First-principles data

Calculations on the band of the C-O stretch of CO bonded to Ru (the lower in wavenumber of 2 such; one mode per cell) at the reacting site before the step O-Ru(C5H5)(CO)2* + H2O → O-Ru(OH)(CO)2* + CpH (earlier: RuCpEt(CO)2 binds at O-H and loses Et as C2H6) on α-cristobalite SiO2(101) with 4.9 single silanols per nm² (1.6 nm² cell) with rev-vdW-DF2 (remark: not checked against measurements) yield an I_IR per cell (E ⊥ surface) of 56 km/mol.